## Na2ZrS3 (space group C2/m, monoclinic)
r²SCAN+rVV10 results
shear modulus: 33 GPa
Young's modulus: 82 GPa

## monoclinic Sr2ZnWO6, v_Zn defect
the study of a defect in HSE06 (with r²SCAN's lattice and size correction) results
defect's donor level by HSE06, below the conduction-band bottom: 3.46 eV
defect's acceptor level by HSE06, above the valence-band top: 1.21 eV
defect's deepest level by HSE06, from the nearer band edge: 1.21 eV